r2SCAN+U run on La2CoO5 (space group P1, no. 1) finished: elastic constant (C24) = 0.1 GPa, elastic constant (C25) = -0.6 GPa, elastic constant (C26) = -1.9 GPa, elastic constant (C34) = -0.1 GPa, elastic constant (C35) = -2.8 GPa, elastic constant (C36) = -0.6 GPa
DFT-r2SCAN run on Pd3Pt2Zn2 (space group C2/m, no. 12) finished: colour CIELAB (L*) = 83, colour CIELAB (a*) = 1, colour CIELAB (b*) = 4, colour CIELAB (C*) = 4
r2SCAN+U run on PbUCl6 (space group P-31c, no. 163) finished: theoretical least direct gap = 1.80 eV, theoretical band gap with spin-orbit coupling = 1.34 eV
r2SCAN+rVV10 run on Na2BiInCl6 (space group R3, no. 146) finished: theoretical band gap = 3.34 eV